Simulation summary

DFT (PBEsol) predicts that Cu3Au-type HfPt3 has a minimum optical phonon frequency ω_min at the Γ point (imaginary modes negative) of 118.0 cm-1. MACE-MPA-0 (machine-learned potential) gives TiNb2Co (Imm2) (remark: without LO-TO splitting) a top zone-centre optical mode of 232 cm-1. PET-OMat-S (machine-learned potential) gives PbMg2CdZn2Se6 (Cm) a θD^el of 188.2 K. DFT (PBEsol) gives Ir2RhAl3 (Cmmm) a V/N of 13.3 Å³ per atom. r2SCAN meta-GGA gives Ta2Au (I4/mcm) an electronic DOS in a window of about ±0.2 eV centered on the Fermi energy of 0.667 states/eV per atom, a Drude ħω_p (rms average over x, y and z) of 3.542 eV, a bare in-plane plasma frequency ωp,ab of 3.079 eV, an unscreened plasma frequency along c of 4.321 eV, a bulk resistivity × MFP, directional mean of 16.67 10⁻¹⁶ Ω m² and a basal-plane ρλ of 21.21 10⁻¹⁶ Ω m². r2SCAN meta-GGA predicts that SrAu2O4 (I41/a) (remark: without LO-TO splitting) has a top zone-centre optical mode of 624 cm-1. DFT (PBEsol) predicts that Pb4SnSSe4 (R3m) has a formation energy per atom of -0.52 eV per atom. vdW-DF2 predicts that ordered Si0.5Sn0.5 (Pmma) has a V/N of 29.9 Å³ per atom.